Calculated properties

Compound & System & Functional & Remark & Surface stress along the cell's 3.01 Å edge (positive if tensile) [N/m] & Surface stress perpendicular to the cell's 3.01 Å edge (positive if tensile) [N/m] & Magnitude of the shear surface stress along the cell's 3.01 Å edge [N/m] \\
\hline
(110)-cut slab of B1-ZnO (Fm-3m) with 16 cationic layers and vacuum on both sides & bare & r²SCAN+rVV10 & not checked against measurements & -2.56 & 6.72 & 0.01 \\